Compound & System & Functional & Remark & Result \\
\hline
a-GaZnO (Ga:Zn = 1:2) & Zn atom (neighbours O at 1.91, 2.00 and 2.09 Å; nearest metal Zn at 2.61 Å; 2.27 Å from the defect) at an O vacancy holding one H (charge 0; as H on metal; the missing O was bonded to 1 Ga and 3 Zn; nearest metals Ga at 2.0 Å, Zn at 2.0 Å, Zn at 2.3 Å, Zn at 2.4 Å and Ga at 3.6 Å) & r2SCAN meta-GGA & not checked against measurements; a learned potential made the glass; the isotropic part lacks core polarization; this form is never the stable one in HSE06 & isotropic value of the ⁶⁷Zn hyperfine A tensor 317 MHz; smallest-magnitude ⁶⁷Zn A-tensor principal component 304 MHz; principal value of A(⁶⁷Zn) with the second-largest magnitude 305 MHz; largest-magnitude principal value of the ⁶⁷Zn hyperfine tensor 342 MHz \\
wurtzite aluminum nitride & B(Al)–Ca(Al) complex, minimum-energy configuration at every charge state & r2SCAN meta-GGA & not checked against measurements & (+/0) CTL above the VBM 0.08 eV; pressure derivative of the (+1/0) level position above the valence-band maximum 0 meV/GPa; d[EC − ε(+1/0)]/dP 42 meV/GPa \\